Calculated properties

a-In–Ga–Zn–O with cation ratio In:Ga:Zn = 3:2:1, In atom (bonded to 6 O; 3.74 Å from the defect) at an O vacancy holding one H (charge -1; as H on metal; the missing O was bonded to 2 In, 1 Ga and 1 Zn; nearest metals Ga at 2.1 Å, In at 2.1 Å, Zn at 2.5 Å, In at 2.5 Å and In at 3.6 Å) / DFT-r2SCAN (remark: such values missed their lab check, which had only other elements; a learned potential made the glass; metals trap two of the electrons, and in HSE06 such forms are almost never as stable as charge +1; includes a lasting rearrangement of the glass; the sign means little, as η is near 1) / ¹¹⁵In quadrupolar coupling constant C_Q: 143 MHz / electric field gradient asymmetry parameter: 1